HSE06 + Boltzmann transport with a constant mean free path gives monoclinic calcium palladium silicide (CaPdSi) (P21/c) (relaxed using the r2SCAN functional, b the shortest axis and c the longest) (remark: not checked against measurements) a transverse orbital magnetoresistance Δρ/ρ (averaged over three axes, with field times mean free path at 100 T nm) of 1.6 %, a transverse orbital magnetoresistance Δρ/ρ (averaged over three axes, with field times mean free path at 1000 T nm) of 46 %, a longitudinal orbital magnetoresistance Δρ/ρ (averaged over three axes, with field times mean free path at 100 T nm) of 0.76 % and a longitudinal orbital magnetoresistance Δρ/ρ (averaged over three axes, with field times mean free path at 1000 T nm) of 16 %.
HSE06 on r²SCAN geometries predicts that Ge-substituted GaN (P63mc, N-site dopant fraction 6.25%, dopant concentration 2.7×10²¹ cm⁻³) (periodic dopants in the neutral charge state, lattice vectors of the r2SCAN-relaxed undoped host, spin-orbit effects omitted) (remark: not checked against measurements) has a theoretical band gap of the undoped host of 3.199 eV.
r²SCAN+rVV10 gives Al-substituted HfO2 in the monoclinic P21/c structure (6.25% of cation sites, filled layer by layer in adjacent planes normal to the polar phase's c axis) with charge-balancing vacancies on 1.56% of the O sublattice (Hf30Al2O63 cell at its equilibrium lattice parameters) a monoclinic angle of 99.5 degrees and a volume per cation site of 33.99 Å³.
r2SCAN predicts that an O atom (bonded to 3 In and 1 Zn; 2.64 Å from the defect) (the higher in shift of 2 such) at an O vacancy holding one H (charge +1; as H on metal; the missing O was bonded to 3 In and 1 Ga; nearest metals Ga at 1.8 Å, In at 2.2 Å, In at 2.3 Å, In at 2.3 Å and In at 3.4 Å) in amorphous In-Ga-Zn oxide (In:Ga:Zn = 5:1:3) (remark: not checked against measurements; a learned potential made the glass; without the cell's charged background, about 0.2 eV higher per unit of positive charge; with the core hole its sign may differ) has an initial-state O 1s binding-energy shift (relative to its element's mean in the defect-free film) of 0.29 eV and an initial-state O 1s binding-energy shift (relative to the same atom without the defect) of 0.36 eV.
LAK on r²SCAN geometries predicts that an O atom (bonded to 3 In and 1 Zn at 2.01 to 2.37 Å) in amorphous In-Ga-Zn-O (In:Ga:Zn = 2:1:3) (melt-quench model no. 2, without defects) (remark: such values missed their lab check; a learned potential made the glass) has a quadrupole coupling C_Q of ¹⁷O of 2.22 MHz.
LC-ωPBE-D3(BJ)/SMD//B3LYP-D4 predicts that the aqueous In(OH)2(H2O)-OIn(OH)2(H2O) + F⁻ reaction (In–O cleavage, In2O3 cluster model) (3 extra explicit H2O, [etchant] = 1 M, incoming ligand coordinates to the metal first) (remark: this method missed its lab check; the metal has fewer neighbors than in many solids, so may react far more easily than its film; the metal may hold too few waters; ωB97M-V's barriers on metals are below measured ones; forms with a further bridge, which can be much lower, were left out) has a Gibbs energy barrier at 25 °C (largest rise from the reactants or any minimum reached first) of 29.7 kJ/mol and a log10 of the Eyring rate per bond in s⁻¹ (25 °C, 1 mol/L of etchant) of 7.6.
r²SCAN on r²SCAN+rVV10 geometries gives an unsupported 8-cation-layer (101) slab cleaved from ferroelectric o-HfO2 (Pca21) (polar axis c, with 1 × (3 O replaced by 2 N) on each face per 36 Å² cell, faces named by its polarization as cut) (remark: not checked against measurements; the film left that phase as it relaxed, and what it became depends on the search) an excess energy per surface area (mean of both faces, relative to the crystal and free NH3 and H2O at 0 K) of 3.808 J/m², an energy relative to the bulk monoclinic (P21/c) phase and free NH3 and H2O at 0 K of 1143.1 meV per cation, an energy change from the bare film (per 3 O replaced by 2 N, taking up NH3 and giving off H2O, negative if favorable) of 3.885 eV and a vacuum level at the polarization's positive face minus that at its negative face of 0.01 eV.
rev-vdW-DF2 predicts that tBuNH2 adsorbed on bare C54-TiSi2(001) (0.64 intact molecules per nm²) (remark: not checked against measurements; the thin slab distorts; the surface is metastable, as it has a lower form) has an adsorption energy (negative if bound) of -1.43 eV.
HSE06 gives H interstitial in amorphous In-Ga-Zn-O (In:Ga:Zn = 3:2:1) (174-atom supercell, sample 4, E_F at the CBM, referenced to ½H2) (remark: a learned potential made the glass; the activation energy is too high, to judge by measurements) a lowest formation energy plus long-range migration barrier (charge +1) of -0.01 eV.
HSE06 gives an O vacancy near the interface of amorphous ZrO2 on amorphous Al2O3 (5.2 Å into the amorphous Al2O3 from interface 2, at a site bonded to 3 Al, Fermi level at the VBM of amorphous ZrO2, against O2 molecules) (remark: one site in one model; not checked against measurements) a formation energy (charge +1) of 2.57 eV and a formation energy (charge 0) of 6.08 eV.
HSE06-D3//r²SCAN+rVV10 predicts that atomic F adsorbed on bare α-Al2O3(0001) (coverage 0.73 per nm²) (remark: not checked against measurements; the gap nearly closes, so it's sensitive to the cell and method) has an adsorption energy (negative if bound) of -2.61 eV and an adsorption energy (against half a free F2 molecule) of -1.84 eV.
r²SCAN + T-matrix and Boltzmann transport gives As on P's site in zinc-blende AlP (F-43m) (neutral, 1e20 defects/cm³) (remark: this method missed its lab check) a lattice thermal conductivity at 300 K (free paths limited by boundaries to 20 nm) of 12.0 W/(m K), a lattice thermal conductivity at 300 K (free paths limited by boundaries to 100 nm) of 25.4 W/(m K) and a lattice thermal conductivity at 300 K (free paths limited by boundaries to 1000 nm) of 43.9 W/(m K).
r²SCAN+rVV10 predicts that one Ar atom in amorphous hydrogenated silicon with 10 at.% hydrogen content (simulated as H12Si108) (remark: not checked against measurements; a learned potential made the glass) has a barrier to permeation (highest point of the easiest path through the glass, relative to the free gas, median over 5 cells) of 4.20 eV, a barrier to permeation with zero-point energy (highest point of the easiest path through the glass, relative to the free gas, median over 5 cells) of 4.23 eV, a barrier to diffusion (highest point of the easiest path through the glass, relative to the lowest site, median over 5 cells) of 4.43 eV and a barrier to diffusion with zero-point energy (highest point of the easiest path through the glass, relative to the lowest site, median over 5 cells) of 4.44 eV.
CCSD(T)//ωB97X-D3(BJ) gives the gas-phase dissociative electron attachment e⁻ + NbMe4 → NbMe3⁻ + CH3 (remark: not checked against measurements) a thermochemical threshold energy at 0 K of 2.12 eV.
transition-state theory on r²SCAN+rVV10 gives MoOF4 adsorbed on a full inhibitor layer of butanethiol (bound by BuSH → C4H9S* + ½ H2; 5.6 per nm²), less one molecule per cell, on clean TiN(100) surface (cell footprint 1.78 nm²) (remark: not checked against measurements; it binds more strongly between the inhibitors; the adsorbed precursor is ionized, so this holds only at about one per cell; the reference layer relaxed to a lower form; with estimated vibrations) a Arrhenius activation energy of molecular desorption (400 °C) of 0.75 eV, a log10 of the prefactor of molecular desorption in s⁻¹ (400 °C) of 15.9, a log10 of the rate constant of molecular desorption in s⁻¹ (250 °C) of 8.7, a log10 of the rate constant of molecular desorption in s⁻¹ (400 °C) of 10.3 and a log10 of the rate constant of molecular desorption in s⁻¹ (550 °C) of 11.3.
r²SCAN+rVV10 predicts that N-for-O substitution in a freestanding monolayer of SnO (remark: an unsure charge correction; such values missed their lab check) has a transition level above valence band (-1/-2) of 4.16 eV, a transition level below conduction band (-1/-2) of -0.74 eV and a transition level relative to the vacuum level (-1/-2) of -1.70 eV.
ωB97M-V//ωB97X-D3(BJ) predicts that the vapor-phase abstraction reaction of CoCl2 with hydrogen atoms producing CoCl and HCl (remark: this method missed its lab check on activation energies; the saddle lies below the separated products) has an activation enthalpy at 298 K (from separated reactants, triplet path) of -101.3 kJ/mol.
r²SCAN-D4/SMD//B3LYP-D4 predicts that Si–H bond rupture in aqueous medium with F⁻ as the etching species (SiGe represented by the cluster Si(GeH3)(SiH3)(OH)–H) (microsolvated by 3 extra waters, 1 mol/L etchant, associative route) (remark: this method missed its lab check) has a Gibbs energy barrier at 25 °C (largest rise from the reactants or any minimum reached first) of 72.3 kJ/mol and a log10 of the Eyring rate per bond in s⁻¹ (25 °C, 1 mol/L of etchant) of 0.1.
LC-ωPBE-D3(BJ)/SMD//B3LYP-D4 predicts that OH⁻-induced Ge–Ge cleavage of GeF3-GeH3 in water (cluster model for Ge) (microsolvated by 3 extra waters, 1 mol/L etchant, associative route) (remark: this method missed its lab check; no saddle was found, so a constrained structure stands in for it) has a Gibbs energy of the first transition state relative to the separated reactants (Ge-O forms and H transfer, 25 °C) of 38.6 kJ/mol.
LAK + Boltzmann transport with a constant mean free path gives LuAg4 (I4/m) (r2SCAN structure) (remark: not checked against measurements) a transverse orbital magnetoresistance Δρ/ρ (averaged over three axes, with field times mean free path at 100 T nm) of 1.1 %, a transverse orbital magnetoresistance Δρ/ρ (averaged over three axes, with field times mean free path at 1000 T nm) of 32 %, a longitudinal orbital magnetoresistance Δρ/ρ (averaged over three axes, with field times mean free path at 100 T nm) of 0.70 % and a longitudinal orbital magnetoresistance Δρ/ρ (averaged over three axes, with field times mean free path at 1000 T nm) of 18 %.
HISS gives a Si dangling bond back-bonded to two O atoms and one Si atom near the SiO2/Si0.75Ge0.25(110) interface (Si0.75Ge0.25 strained to Si) (1.4 Å into the amorphous SiO2 from interface 1, total charge 0, reaction: Si• + NH3 → Si-NH2 + H) (remark: one path at one site in one model; the released atom ends up bonded, not free; an end point may not be fully relaxed; the path dips below its end; not checked against measurements) a reaction energy (final less initial state) of -0.42 eV.
r²SCAN+rVV10 predicts that a C atom (bonded to 3 H and N) of intact adsorbed HNEtMe on bare NiSi (010) substrate (Pnma axes, b < a, c) (adsorbed at a surface density of 0.89 × 10¹⁴ per cm²) (remark: the thin slab distorts; the surface is metastable, as it has a lower form) has a bond length C-H of 1.09 Å, a bond length C-N of 1.48 Å and a height above the adsorbate-free surface's top heavy atom of 2.7 Å.
PBEsol (partly with r²SCAN force constants) + T-matrix and Boltzmann transport gives Na at a substitutional site (Na_C) in diamond (carbon) (1 × 10^20 defects per cm^3, each with charge +1 and 2 unpaired electrons, no phonon scattering by free carriers) (remark: the same calculation in r2SCAN missed its lab check on dopants that give free carriers; leaves out scattering by the defect's spin or reorientation; rough, as its spin state depends on the k-points; sensitive to a small gap between the defect's levels) a reduction of the lattice thermal conductivity at 300 K of 76 % and an added thermal resistivity at 300 K of 1.4 m K/kW.
HSE06 gives the vacancy-Ge pair (Va_Ga–Ge_Ga) in α-gallium(III) nitride (charge 0, spin 1, about C1 symmetry, nucleus: N with 3 Ga at 1.92 to 1.93 Å, 3.6 Å from the atom with the most spin) a principal ¹⁴N hyperfine value (smallest in size) of -0.41 MHz, a principal ¹⁴N hyperfine value (middle in size) of -0.64 MHz, a principal ¹⁴N hyperfine value (largest in size) of 56.7 MHz and a core-polarization part of the isotropic ¹⁴N hyperfine coupling of -19.5 MHz.
r²SCAN+rVV10 gives antipolar orthorhombic (Pbca) HfO2 with Si on 12.5% of the cation sites, with the dopants filling adjacent cation planes in turn, normal to the polar phase's c axis (stress-free, Hf28Si4O64 cell) a volume per cation site of 32.39 Å³.
RPBE ΔSCF on r²SCAN+rVV10 geometries gives a C atom (bonded to 3 H and N; one of 3 alike) of gaseous trihydrido(trimethylamine)aluminium (AlH3(NMe3)) (isolated, in vacuum) (remark: its lab check passed, but lacked some of these elements) a core-level C 1s binding energy (from the vacuum level, calibrated to one measured line) of 292.06 eV and a core-level C 1s binding-energy shift (relative to C bonded to 4 H in gaseous CH4) of 1.22 eV.
r²SCAN+rVV10 gives antipolar o-ZrO2 (Pbca) with 6.25% Al cation substitution compensated by 1.56% vacancies on the O sublattice (Zr30Al2O63 SQS supercell, one configuration, matched to the polar phase's (111) plane at +1% biaxial strain, own lowest-energy orientation) a mean Bader charge of Al of 2.59 e, a mean Bader charge of Zr of 2.69 e and a mean Bader charge of O of -1.36 e.
PBEsol ΔSCF on r²SCAN+rVV10 geometries gives a C atom (in a molecule with no bond to the surface; bonded to 3 H and Hf; C-Hf 2.24 Å) of intact adsorbed HfCp2Me2 on am-SiO2 with a surface OH concentration of 4.1 per nm² (adsorbed at a surface density of 0.69 × 10¹⁴ per cm²) (remark: its lab check passed, but had no case like this; one small patch, and a learned potential made the glass; the surface is metastable, as it has a lower form) a core-level C 1s binding energy (from the vacuum level of the adsorbate-free surface, calibrated to one measured line) of 288.02 eV.
ωB97M-V//ωB97X-D3(BJ) predicts that the gas-phase dissociation AlH(NH2)⁻ → AlH + NH2⁻ (remark: not checked against measurements) has a dissociation energy at 0 K of 3.27 eV.
RPBE on rescaled rev-vdW-DF2 geometries gives Al in place of one Ru atom in the top plane of the stepped Ru(10-15) surface (remark: the same calculation in rev-vdW-DF2 missed its lab check on pure metals) a substitution energy (Al taken from solid Al, Ru returned to solid Ru) of -1.79 eV and a segregation energy (from the like site 3.9 Å deep, negative if this site is favored) of -1.01 eV.
r2SCAN predicts that an O atom (bonded to 1 In, 1 Ga and 1 Zn; 1.54 Å from the defect) at interstitial H (charge +1; as a hydroxyl; nearest metals Zn at 2.2 Å, Zn at 2.4 Å, Zn at 2.4 Å, Ga at 2.6 Å and Zn at 2.8 Å) in amorphous In-Ga-Zn oxide (In:Ga:Zn = 1:3:6) (remark: not checked against measurements; a learned potential made the glass; includes a lasting rearrangement of the glass; without the cell's charged background, about 0.2 eV higher per unit of positive charge; with the core hole its sign may differ) has an initial-state O 1s binding-energy shift (relative to its element's mean in the defect-free film) of 0.02 eV and an initial-state O 1s binding-energy shift (relative to the same atom without the defect) of 0.24 eV.
ωB97M-V//ωB97X-D3(BJ) gives gaseous Ni(iPr-amd) (name: (N,N'-diisopropylacetamidinato)nickel) (remark: not checked against measurements; spin-contaminated; lacks the spin-orbit correction) an adiabatic electron affinity (the anion is rearranged) of 0.44 eV.